First-principles data

1. Pb2ZnO3 (space group C2/m), on the lattice of Sn2ZnO3: DFT-PBEsol hole effective mass m_h* harmonically averaged over directions 0.833 m₀
2. GeSi5C5Sn (space group R3), (0001) biaxial strain, ε_∥ = +2%, ε_⊥ = 0: DFT-PBE hole effective mass m_h* harmonically averaged over directions 0.606 m₀, strain energy per atom 13.37 meV per atom, average in-plane stress (tensile positive) 8.029 GPa
3. BaAg2SnS4 (barium silver tin sulfide) (space group I222), applied [100]–[010] shear of +2.25%: DFT-PBE hole effective mass m_h* harmonically averaged over directions 0.458 m₀, strain energy per atom 0.610 meV per atom, tangential stress 0.329 GPa
4. LiAg3Cl4 (lithium silver chloride) (space group P-43m): GFN1-xTB (tight binding) (remark: doubtful) hole effective mass m_h* harmonically averaged over directions 3.701 m₀
5. ordered Cd0.8Hg0.2S (space group Imm2): r2SCAN+rVV10 hole effective mass m_h* harmonically averaged over directions 0.299 m₀
6. Sn2GeSiO6 (space group R3): WC hole effective mass m_h* harmonically averaged over directions 0.493 m₀
7. ordered In0.75Al0.25N (space group Pm), +3% biaxial strain parallel to (001): LAK hole effective mass m_h* harmonically averaged over directions 0.351 m₀
8. BaPbZr2O6 (barium lead zirconium oxide) (space group Amm2), (001) biaxial strain, ε_∥ = +4.5%, ε_⊥ = 0: DFT-PBEsol (remark: doubtful) hole effective mass m_h* harmonically averaged over directions 1.473 m₀
9. beta-quartz SiO2: GLLB-SC (remark: doubtful) hole effective mass m_h* harmonically averaged over directions 5.370 m₀
10. MgSnO2 (magnesium tin oxide) (space group Imma), uniaxially strained by -2.4% along [010]: PBE+D3(BJ) hole effective mass m_h* harmonically averaged over directions 0.486 m₀, strain energy per atom 6.472 meV per atom, applied uniaxial stress (σ > 0 for tension) -5.208 GPa
11. HfSiC2 (space group P63mc): DFT-PBE hole effective mass m_h* harmonically averaged over directions 0.424 m₀
12. Mg2ZnO3 (magnesium zinc oxide) (space group P-3m1): GLLB-SC hole effective mass m_h* harmonically averaged over directions 1.237 m₀